Calculated properties

Within r2SCAN, an Ir_Ge center in Ge (electrically neutral, paramagnetic with 1 unpaired e⁻) is found to have a displacement of Ir from the lattice site of 0.05 Å.